Calculated properties

We ran PBEsol (partly with r²SCAN force constants) + T-matrix and Boltzmann transport on a Sn-for-C substitution (SnC) in 3C-SiC (defect conc. 1E20/cm3, q = +3, 3 unpaired e⁻, excl. free-carrier scattering) (remark: the same calculation in r2SCAN missed its lab check on dopants that give free carriers; the defect's scattering is probably a little low; leaves out scattering by the defect's spin or reorientation; may not be converged in the phonon mesh; from a small supercell, whose images affect the defect strongly) and found that its phonon heat conductivity at a temperature of 200 K is 201 W/mK, its phonon heat conductivity at a temperature of 400 K is 135 W/mK and its phonon heat conductivity at a temperature of 600 K is 103 W/mK. When a Rh-for-Si substitution (RhSi) in zincblende Ge0.5Si0.5 (F-43m) (modeled as ordered, uncharged defects at 1E20/cm³, 1 unpaired e⁻ each) is calculated with HSE06 (partly with r²SCAN force constants) + T-matrix and Boltzmann transport (remark: the same calculation in r2SCAN missed its lab check; leaves out scattering by the defect's spin or reorientation; rough, as its electronic state depends on the k-points; the real, disordered material conducts heat much less well), the phonon heat conductivity at a temperature of 200 K is 32.0 W/mK, the phonon heat conductivity at a temperature of 400 K is 22.9 W/mK and the phonon heat conductivity at a temperature of 600 K is 18.7 W/mK.